## manganese(II) metasilicate (space group P21/c, No. 14)
r²SCAN+U results
formation energy: -2.71 eV atom⁻¹
expt.: MnSiO3 (rhodonite, P-1): formation enthalpy -1320.9 kJ/mol (298.15 K)

## Ba3Ho4O9 (space group R32)
r²SCAN+rVV10 results
modulus of rigidity: 54 GPa
elastic modulus: 141 GPa

## V3Ni (space group Pm-3n)
r2SCAN results
cell volume per atom: 12.5 Å³ per atom

## Na2UTe2O10(100) (space group C2/m, No. 12)
HSE06, as a correction to r²SCAN+rVV10 results
ionization energy (HSE06): 6.36 eV
electron affinity χ calculated with HSE06: 2.38 eV

## Hf2ZrC2(10-1) (space group C2/m, No. 12)
r2SCAN results
remark: on (10−1), with the saddle 0.39 eV below the gas
NH3 dissociation barrier starting from the gas-phase molecule at the r2SCAN level: 0.00 eV

## B2 RhGa (space group Pm-3m)
revTPSS results
D_calc: 10.68 g cm⁻³
N(EF): 0.30 per eV per atom

## Mg7OsBe8Si16P32 (space group P1, No. 1)
r²SCANh results
remark: the magnetic order is undecided
largest site-resolved magnetic moment: 0.56 μB
magnetization: 0.02 T

## 1T-hafnium(IV) selenide (space group P-3m1, No. 164)
DD-r²SCANH with spin-orbit coupling results
excess of the smallest direct bandgap over the fundamental bandgap at the DD-r2SCANH level: 0.95 eV

## Hg3Cd8TaSe12 (space group P1, No. 1)
r²SCAN+rVV10 results
formation energy: -0.49 eV atom⁻¹

## La2MgPd2 (space group P4/mbm, No. 127)
r2SCAN results
K0: 65 GPa

## CrNi2B4(112) (space group Immm, No. 71)
r2SCAN results
remark: on (112), with the saddle 0.14 eV below the gas
H2S dissociation barrier starting from the gas-phase molecule at the r2SCAN level: 0.00 eV

## Ta11V4 (space group P42/mnm, No. 136)
r2SCAN results
cell volume per atom: 17.1 Å³ per atom